Simulation summary

r2SCAN+rVV10 gives LiMn2IO6 in R3 a magnetization M of 0.2 μB per atom.

r2SCAN gives scandium vanadate in I41/a (on the lattice of LuVO4) an average nearest-neighbor distance of 1.827 angstrom and a mean Sc-site bond distance (CN = 8) of 2.306 angstrom.